Calculated properties

CaTa4O11 [P6322, No. 182] was studied in DFT (r2SCAN), where its centre of the most intense infrared absorption band equals 276 cm-1, its intensity of the strongest infrared line equals 3808 km/mol, its summed IR intensity ΣI_IR equals 26715 km/mol and its largest ω_LO among the polar modes equals 908 cm-1.